{"formula": "MgSnGeTe3", "sg": "P3m1", "xc": "r2SCAN+rVV10", "magnetic moment per atom [Bohr magnetons per atom]": 0.00}
{"formula": "barium selenate", "sg": "No. 88", "xc": "DFT (r2SCAN)", "magnetic moment per atom [Bohr magnetons per atom]": 0.00}
{"formula": "PbGeTe2", "sg": "No. 160", "xc": "r2SCAN+rVV10", "magnetic moment per atom [Bohr magnetons per atom]": 0.00}
{"formula": "cesium lanthanum double tungstate", "sg": "No. 126", "xc": "DFT (r2SCAN)", "magnetic moment per atom [Bohr magnetons per atom]": 0.00}
{"formula": "TlPb2SbTe4", "sg": "No. 65", "xc": "r2SCAN+rVV10", "magnetic moment per atom [Bohr magnetons per atom]": 0.00}
{"formula": "cesium palladium(IV) bromide", "sg": "No. 164", "xc": "r2SCAN+rVV10", "magnetic moment per atom [Bohr magnetons per atom]": 0.00}
{"formula": "Pr4O5Se", "sg": "Cm", "xc": "DFT (r2SCAN)", "remark": "4f moments left out", "magnetic moment per atom [Bohr magnetons per atom]": 0.00}
{"formula": "KLi3Au2", "sg": "P4/nmm", "xc": "DFT (r2SCAN)", "magnetic moment per atom [Bohr magnetons per atom]": 0.00}
{"formula": "Hf3Zr3TcBi2", "sg": "No. 189", "xc": "DFT (r2SCAN)", "remark": "the magnetic order is undecided", "magnetic moment per atom [Bohr magnetons per atom]": 0.03}
{"formula": "PdCuBe2", "sg": "Fm-3m", "xc": "DFT-PBE", "magnetic moment per atom [Bohr magnetons per atom]": 0.00}
{"formula": "copper monoiodide", "sg": "No. 194", "xc": "optB86b-vdW", "magnetic moment per atom [Bohr magnetons per atom]": 0.00}
{"formula": "rhenium selenide sulfide", "sg": "No. 2", "xc": "r2SCAN+rVV10", "magnetic moment per atom [Bohr magnetons per atom]": 0.00}
{"formula": "La2GeCl2", "sg": "R-3m", "xc": "r2SCAN+D4", "magnetic moment per atom [Bohr magnetons per atom]": 0.00}
{"formula": "IrSn2", "sg": "No. 139", "xc": "DFT (r2SCAN)", "magnetic moment per atom [Bohr magnetons per atom]": 0.00}
{"formula": "ThSiP4", "sg": "No. 4", "xc": "DFT (r2SCAN)", "magnetic moment per atom [Bohr magnetons per atom]": 0.00}
{"formula": "RhBe4Ge", "sg": "No. 216", "xc": "DFT-PBE", "magnetic moment per atom [Bohr magnetons per atom]": 0.00}
{"formula": "MoGeSi", "sg": "No. 139", "xc": "DFT (r2SCAN)", "magnetic moment per atom [Bohr magnetons per atom]": 0.00}
{"formula": "La3Y2C", "sg": "No. 194", "xc": "DFT (r2SCAN)", "magnetic moment per atom [Bohr magnetons per atom]": 0.10}
{"formula": "TlSnBrF2", "sg": "Amm2", "xc": "rev-vdW-DF2", "magnetic moment per atom [Bohr magnetons per atom]": 0.00}
{"formula": "Sc2TcZn3", "sg": "No. 166", "xc": "DFT (r2SCAN)", "magnetic moment per atom [Bohr magnetons per atom]": 0.00}
{"formula": "sodium beryllium phosphate", "sg": "No. 161", "xc": "r2SCAN+rVV10", "magnetic moment per atom [Bohr magnetons per atom]": 0.00}
{"formula": "BaBC7", "sg": "No. 187", "xc": "DFT-PBEsol", "magnetic moment per atom [Bohr magnetons per atom]": 0.00}
{"formula": "dipotassium hexachloropalladate", "sg": "No. 225", "xc": "hybrid DFT (HSE06)", "magnetic moment per atom [Bohr magnetons per atom]": 0.00}
{"formula": "(NO2F)(ClF5)", "sg": "Cmc21", "xc": "r2SCAN+rVV10", "magnetic moment per atom [Bohr magnetons per atom]": 0.00}